Task: estimate the r2SCAN result for an O atom (bonded to 2 Ga and 1 Zn; 2.66 Å from the defect) at an O vacancy (charge 0; the missing O was bonded to 2 Ga and 1 Zn; nearest metals Ga at 1.2 Å, Ga at 1.6 Å, Zn at 2.5 Å, Ga at 3.1 Å and Ga at 3.3 Å) in amorphous GaZnO_x (Ga/Zn = 5/1) (remark: not checked against measurements; a learned potential made the glass; with the core hole its sign may differ).
Answer: initial-state O 1s core-level shift (CLS) from the mean O binding energy in the defect-free film -0.18 eV and ΔEB(O 1s, initial state) with respect to the same site in the defect-free cell -0.18 eV

Q: What does r2SCAN+rVV10 give for the band of the wag of H bonded to Mo and Si (one mode per cell) at the reacting site after the step SiH3* → SiH2* + H* (earlier: SiH4 dissociates at its bond to H) on bare (110)-oriented Mo (1.1 nm² cell) (remark: the product may have lower forms)?
A: The relative weight of the specified vibration in the band is 75 %.

Task: estimate the r2SCAN result for an interstitial H atom near the interface of a GeO₂ layer on Ge(111) (2.9 Å into the Ge from interface 1, bonded to 1 Ge at charge +1, bonded to 1 Ge at charge -1) (remark: one site in one model; the same calculation in HSE06 missed its lab check).
Answer: (0/-1) charge transition level above the Ge VBM 0.14 eV

Q: What does r2SCAN + transition-state theory give for H_i in a-Ga-Zn-O (Ga:Zn = 2:1) (mean over samples) (remark: a learned potential made the glass; the activation energy is too high, to judge by measurements)?
A: The log₁₀ Dq (cm² s⁻¹), q = +1, at 100 °C is -17.2.

Q: What does HSE06 give for Sc on Ga's site next to interstitial F in wurtzite GaN [P63mc] (net spin 1 μB at charge 0 and 0 μB at charge -1) (remark: one charge is never the lowest (negative U))?
A: The (1-/0) acceptor level above the valence band is 0.51 eV and the (1-/0) acceptor level below the conduction band is 2.70 eV.

Q: What does r2SCAN give for interstitial H in a non-crystalline In-Ga-Mg mixed oxide (In:Ga:Mg = 1:1:1 by moles of metal) (charge 0, with H bonded to Ga at 2.02 Å, Mg at 2.33 Å, and 1.90 Å from the nearest O) (remark: a learned potential made the glass)?
A: The Bader net charge on hydrogen is -0.16 e.

Task: estimate the r2SCAN ΔSCF on r2SCAN+rVV10 geometries result for a surface Ti atom (bonded to 8 Si, and to F of the adsorbate; 0.1 Å above the adsorbate-free surface's top heavy atom; one of 2 alike) beside intact adsorbed TiF4 on bare C54-TiSi2(001) (coverage 0.64 per nm²) (remark: its lab check passed, but had no case like this; the thin slab distorts; the surface is metastable, as it has a lower form; its calibration, in a metal, may not carry over).
Answer: BE(Ti 2p3/2) relative to the Fermi edge with single-line experimental calibration 454.28 eV

Q: What does HISS give for interstitial hydrogen in amorphous SnO₂ (156-atom sample no. 5, Fermi level at the conduction band minimum, against ½H2) (remark: a learned potential made the glass; the activation energy is too high, to judge by measurements on In-Ga-Zn oxides)?
A: The formation plus migration energy for long-range diffusion, from the lowest-energy site, charge state +1 is -0.17 eV.

Q: What does B3LYP-D4/C-PCM give for the aqueous cleavage of the Ge-Ge bond of Ge(OH)2-Ge on an edge of a ten-atom cage cut from germanium and capped with H, as on a (100) face (a cluster model of germanium) by OH⁻ (3 further explicit waters, etchant at 1 mol/L, associative path) (remark: this method missed its lab check; ωB97M-V's barriers for Ge and SiGe are far above those from measured etch rates)?
A: The ΔG(lower → upper point) at T = 25 °C using the barrier-determining pair from ωB97M-V is 87.7 kJ/mol.

Task: estimate the r2SCAN result for the carbon-hydrogen pair (C_{O}–Hᵢ) in hafnium dioxide [Pca2₁] (charge +3, at a 3-fold site of O, C1 symmetry).
Answer: H–C bond length at the defect 1.094 Å and net spin magnetic moment 0 μB

Task: estimate the r2SCAN result for B substituting for Si at the Σ9 (221)[1-10] symmetric tilt grain boundary in diamond-cubic Si (substituting on the most open Si site, charge 0, one solute atom per 1.33 nm²) (remark: not checked against measurements; its zero is rough, as the thin grains aren't like the bulk; a carrier is delocalized, so it depends on the cell's size).
Answer: solute segregation energy, referenced to a substitutional site in bulk Si (negative values favour segregation) 0.06 eV

Q: What does PBEsol on HSE06 geometries give for an oxygen divacancy (V_{O}–V_{O}) in zircon-type ZrSiO₄ (charge +1, spin 1/2, about C2v symmetry, nucleus: Si with 4 O at 1.63 to 1.65 Å, 5.47 Å from the atom with the most spin, mean of 2 alike) (remark: the isotropic part lacks core polarization)?
A: The isotropic ²⁹Si hyperfine parameter A_iso is -12.8 MHz and the ²⁹Si dipolar hyperfine coupling T (A∥ = a_iso + 2T) is -0.43 MHz.